DFT results

[hybrid DFT (HSE06)] O interstitial near the amorphous ZrO2/amorphous Al2O3 interface, 5.3 Å into amorphous ZrO2 from interface 1, bonded to 1 O + 2 Zr at charge +2 and to 3 Zr at charge -2 (remark: one site in one model; a metastable level; not converged with the cell's size; its depth differs with its charge; this method missed its lab check; includes rebonding): mass-weighted distortion ΔQ (0/-1) = 24.2 amu^½ Å
[DFT-PBEsol] α-cristobalite SiO2(101) with a single-silanol density of 4.9 nm⁻², band of the torsion of OH bonded to Si (one mode per cell) at the reacting site after the step O-SiMe3* + Sn(NMe2)4 → O-Sn(NMe2)3* + SiMe3(NMe2) (earlier: SiMe3(NMe2) binds at O-H and loses NMe2 as HNMe2), in-plane cell area of 1.6 nm² (remark: not checked against measurements; the product may have lower forms; rough, from few k-points): integrated IR absorption intensity per cell, summed over both in-plane polarisations = 84 km/mol
[DD-RSH-CAM] Mg3CdTe4 (#215), interstitial Si atom, chemically ordered alloy (remark: the guest may have taken a host atom's site): shortest Si–Te bond length, q = +4 = 2.52 Å
[PBEsol ΔSCF on r2SCAN+rVV10 geometries] clean (-111) face of HfO2 in the monoclinic phase, surface O atom (bonded to H and 2 Hf; 0.1 Å above the adsorbate-free surface's top heavy atom) beside reacted benzotriazole (split into C6H4N3 (on Hf) and H (on O)), coverage 0.76 × 10¹⁴ cm⁻² (remark: its lab check passed, but had no case like this; other products may be lower): O 1s binding energy (referenced to the vacuum level of the adsorbate-free surface, calibrated to one measured line) = 537.01 eV, O 1s binding energy shift relative to the substrate peak = 1.36 eV
[HISS] an interstitial O2 molecule in amorphous In-Ga-Zn oxide (In:Ga:Zn = 2:1:2), at a site beside a void where it rests at charge 0 as a triplet O2 molecule, with O bonded to no metal, and O bonded to no metal, Fermi level at the conduction band minimum, against O2 gas (remark: a learned potential made the glass; not checked against measurements, and a related check on crystals missed; without dispersion; one site in one model; includes a lasting rearrangement of the glass): E_f (q = 0) = 1.23 eV
[r2SCAN+rVV10] wurtzite-phase Al0.67Sc0.33N (0001) layer between two grounded Ti-terminated TiN (111) contacts, 8 cation planes thick, ordered alloy with zigzag chains of the rarer cation, rock-salt TiN strained to fit the film, single domain, with 1/3 O added for each outermost cation at its top interface, polarized toward the top interface, planes counted from the interface that the polarization points away from (remark: not checked against measurements; the electrode is strained by up to 5.6%): out-of-plane polar shift between the cation and anion sublattices at cation layer 7 = 0.52 Å, out-of-plane polar shift between the cation and anion sublattices at cation layer 8 = 0.56 Å
[HSE06-D3(BJ)//r2SCAN+rVV10] fluorinated wurtzite ZnO(10-10), with 11.9 F per nm², ligand transfer F* + Al(NMe2)3 → NMe2* + AlF(NMe2)2, which hands NMe2 to a top Zn atom (originally bonded to 4 F and 1 O), 1.34 nm² cell (remark: not checked against measurements; the surface is metastable, as it has a lower form): reaction energy from the separated reactants to the separated products = -1.08 eV, energy change of reaction at infinite separation of reactants and products, using the lowest-energy form of the surface found = -1.05 eV
[DFT (r2SCAN)] vanadium(III) nitride (VN) (#187), vacancy-assisted Fe migration, N-site substitutional–vacancy pair, vacancy also on the N site (remark: this method missed its lab check; an upper bound): activation energy for diffusion with a frozen-in vacancy concentration = 1.92 eV
[ωB97X-D3(BJ)] vapor-phase oxidative addition (OA) step Ru(C6H6) + SiHCl3 → RuH(SiCl3)(C6H6): r(Si-H) for the reacting bond of reactant 2 = 1.47 Å, Mayer bond order of the reacting Si-H bond in the second reactant = 0.94, Hirshfeld atomic charge q(Si) in the second reactant = 0.35 e
[one-shot HSE06 on r2SCAN+rVV10 orbitals and geometries] unsupported (100) thin film of β-phase (C2/m) Ga2O3 with a thickness of 6 cation layers, orientation referred to a 12.2 Å × 3.0 Å × 5.8 Å cell, 2×1 periodic cell, after adsorption of 5 H2O per 35 Å² on each face (remark: not checked against measurements; some molecules are loosely bound and turn easily; sensitive to the arrangement of H): change in ionization potential relative to the bare film (from the bulk VBM, averaged over both surfaces) = -1.61 eV
[hybrid DFT (HSE06)] sapphire (aluminum(III) oxide), F atom occupying an O lattice site adjacent to a Zr atom occupying an Al lattice site, charge +1, spin 1/2, about C1 symmetry, nucleus: O with 3 Al at 1.84 to 1.95 Å and 1 Zr at 2.08 Å, 2.08 Å from the atom with the most spin: ¹⁷O isotropic hyperfine coupling constant = -0.03 MHz, axial component of the ¹⁷O hyperfine tensor, (A∥ − A_iso)/2 = -4.42 MHz, ¹⁷O quadrupole coupling constant = -2.44 MHz, quadrupole asymmetry parameter = 0.87, integrated spin magnetization in the atom's Voronoi volume = 0.048 electrons, p-orbital spin population in the atom's PAW sphere = 0.011 electrons
[LAK on r2SCAN geometries] amorphous In-Ga-Zn oxide (In:Ga:Zn = 2:1:3), O atom (bonded to 2 In and 2 Zn; 3.29 Å from the defect) at an O vacancy holding one H (charge +1; as H on metal; the missing O was bonded to 2 In and 2 Zn; nearest metals Zn at 1.8 Å, In at 2.0 Å, In at 2.5 Å, Zn at 2.7 Å and In at 3.5 Å) (remark: such values missed their lab check; a learned potential made the glass; the sign means little, as η is near 1): NQCC C_Q for ¹⁷O = -1.63 MHz
[DFT (r2SCAN)] gallium mononitride (GaN) (#186), cleavage through a sheet of In on Ga sites in the (10-10) plane, wurtzite-type, In sheet concentration 1.51 nm⁻², i.e. 1 per 4 (1×1) cells of the plane, no net charge, original interplanar gap of 1.84 Å at the cut, each half ending in Ga and N, In at the surface following cleavage and relaxation: q_Bader(In) = 1.46 e, minimum In-N distance = 2.029 Å, height of indium relative to the outermost substrate atom = -0.05 Å
[LAK on r2SCAN geometries] In-Ga-O in the amorphous phase (In:Ga at. ratio 3:1), In atom (bonded to 5 O; to 6 O without the defect; 2.63 Å from the defect) at an O vacancy (charge +2; the missing O was bonded to 3 In; nearest metals In at 2.4 Å, In at 2.6 Å, In at 2.8 Å, In at 2.8 Å and Ga at 2.9 Å) (remark: such values missed their lab check, which had only other elements; a learned potential made the glass): ¹¹⁵In NMR quadrupolar coupling parameter C_Q = 237 MHz
[hybrid DFT (HSE06)] hafnium(IV) silicate (HfSiO4) (#141), La atom occupying a Hf lattice site, charge +1, spin 1, about C1 symmetry, nucleus: Si with 4 O at 1.60 to 1.65 Å, 1.65 Å from the atom with the most spin, mean of 2 alike (remark: the defect's images may have set the spin's place; the isotropic part lacks core polarization): isotropic hyperfine constant a(²⁹Si) = 12.5 MHz, ²⁹Si anisotropic hyperfine parameter b (with A∥ = a + 2b) = -0.46 MHz
[DFT (r2SCAN)] amorphous In-Ga-Zn oxide (In:Ga:Zn = 5:1:6), O atom (bonded to 1 In and 2 Zn; 3.95 Å from the defect) at an O vacancy holding two H (charge 0; as one H on metal and a hydroxyl; the missing O was bonded to 2 In and 1 Ga; nearest metals Ga at 1.9 Å, In at 2.3 Å, In at 2.5 Å, Zn at 3.2 Å and Zn at 3.8 Å) (remark: not checked against measurements; a learned potential made the glass; it may ionize in a larger cell; with the core hole its sign may differ): O 1s BE shift (initial state only) vs. mean O BE of the defect-free film = -0.25 eV, initial-state ΔBE(O 1s) vs. the same atom without the defect = -0.11 eV